Simulation summary

Q: What does DFT (PBEsol) give for the band of the wag of SiH2 bonded to Ge and Si (mixed with the twist of SiH2 bonded to Ge and Si; one mode per cell) at the reacting site after the step Si2H6(g) → Si2H5* + H* (at the two atoms of one dimer (bare Si and bare Ge)) on clean Si(001)-(2×1) surface (cell covering 2.4 square nanometres) (remark: not checked against measurements; the product may have lower forms)?
A: The IR intensity per cell with the field normal to the surface is 1.8 km/mol.

Task: estimate the CCSD(T)//ωB97X-D3(BJ) result for the gas-phase dissociative ionization e⁻ + CoCl2(OMe2) → CoCl(OMe2)⁺ + Cl + 2 e⁻ (remark: not checked against measurements).
Answer: 0 K thermochemical limit for the reaction 10.94 eV

Task: estimate the rev-vdW-DF2 result for an atomic H overlayer on Ru(10-11) (hydrogen coverage 10.6 nm⁻²) (remark: this method missed its lab check on pure metals).
Answer: average adsorption energy per H atom with respect to ½ H2(g), negative for exothermic adsorption -0.60 eV

Task: estimate the HISS result for an O vacancy with added 2 H near the interface of SiO2 on GaN(1-100) (0.7 Å into the amorphous SiO2 from interface 1) (remark: one site in one model; a metastable level in HSE06; includes a wider rearrangement of the stack; the same calculation in HSE06 missed its lab check).
Answer: +2/+1 CTL relative to the GaN VBM 3.29 eV

Q: What does transition-state theory on r²SCAN+rVV10 give for the etch step *Zr + *OH + HCl(g) → *Zr-Cl + H2O(g) (HCl turning OH into H2O; once the site has reacted with 1 HCl) on pristine (001) facet of monoclinic-phase ZrO2 (computational cell spanning 1.07 nm² in the surface plane) (remark: not checked against measurements; a lower path may exist; the reference surface relaxed to a lower form; the surface is metastable, as it has a lower form)?
A: The log10 of the reaction rate per free site in s⁻¹ from the gas phase at 1 Torr and 250 °C is 4.7, the log10 of the reaction rate per free site in s⁻¹ from the gas phase at 1 Torr and 600 °C is 3.9, the log10(k/s⁻¹) for barrier crossing from the adsorbed state at 25 °C is 6.0, the log10(k/s⁻¹) for barrier crossing from the adsorbed state at 250 °C is 8.5 and the log10(k/s⁻¹) for barrier crossing from the adsorbed state at 600 °C is 9.8.

Q: What does RPBE give for a regular Si-Si bond near the interface of SiO2 on relaxed Si0.5Ge0.5(001) (0.7 Å into the Si0.5Ge0.5 from interface 2, total charge 0, reaction: Si-Si + HF → Si-F + H-Si) (remark: one path at one site in one model; not checked against measurements)?
A: The IS energy referenced to the separated reactants, neutral site and gas-phase HF is 0.55 eV, the energy at the top of the minimum-energy path relative to the unreacted neutral site and isolated HF is 1.93 eV and the E_FS − E(site⁰) − E(HF, gas) is 0.46 eV.

Q: What does r²SCAN+rVV10//rev-vdW-DF2 give for the reaction CH2NH2* → CH2* + NH2* on Al-terminated D0₂₃-ZrAl3(110) (remark: the same calculation in rev-vdW-DF2 missed its lab check)?
A: The E_TS − E_IS, with the adsorbed reactant as initial state is 1.75 eV.

Task: estimate the HSE06 on r²SCAN geometries result for an O atom (bonded to 2 Ga and 1 Zn; 3.02 Å from the defect) at an O vacancy holding one H (charge +1; as H on metal; the missing O was bonded to 3 Ga; nearest metals Ga at 1.7 Å, Ga at 2.1 Å, Ga at 3.0 Å, Ga at 3.0 Å and Zn at 3.1 Å) in amorphous GaZnO_x (Ga/Zn = 2/1) (remark: such values missed their lab check; a learned potential made the glass).
Answer: nuclear quadrupole coupling constant C_Q of ¹⁷O 6.00 MHz

Q: What does hybrid DFT (HSE06) give for K on Mg's site in MgZn3Se4 (P-43m) (an ordered alloy) (remark: a further charge may be stable; not checked against measurements)?
A: The highest stable defect charge state is 1 e and the lower end of the stable charge-state range is -1 e.

Task: estimate the hybrid DFT (HSE06) result for an O-vacancy–S complex near the interface of SiO2 on the basal polar faces of 4H-SiC (0.9 Å into the a-SiO2 from interface 1, (0001) Si face of 4H-SiC in contact with SiO2) (remark: one site in one model; not checked against measurements).
Answer: passivation reaction energy (negative if exothermic) exchanging atoms with orthorhombic S8 (Fermi level at mid-gap of 4H-SiC) -0.60 eV and passivation reaction energy (negative if exothermic) from H2S, releasing H2 (Fermi level at mid-gap of 4H-SiC) -0.18 eV

Task: estimate the rev-vdW-DF2 result for an ordered monolayer of the carboxylic acid C12H22O2 (R-COOH → RCOO* + H*, R = undec-10-enyl, H* on a surface anion) on bare monoclinic WO3(001) (1.84 molecules per nm², 1 per cell) (remark: this kind of calculation missed its lab check; such tilts were far too large; protons moved, so the layer isn't quite the equation's product).
Answer: tail tilt angle θ from the surface normal 71 deg

Q: What does PBEsol ΔSCF on r²SCAN+rVV10 geometries give for a C atom (bonded to H and 3 F) of intact adsorbed CHF3 on fluorinated m-HfO2(001) with 7.6 bridging F/nm² (adsorbate coverage of 0.95 per nm²) (remark: its lab check passed, but had no case like this; one of several forms of this termination; the surface is metastable, as it has a lower form; less sure, as electrons probably drifted into a level that the hole pulls down)?
A: The binding energy E_b of the carbon 1s level with respect to the vacuum level of the surface without adsorbates (calibrated to one measured line) is 297.91 eV.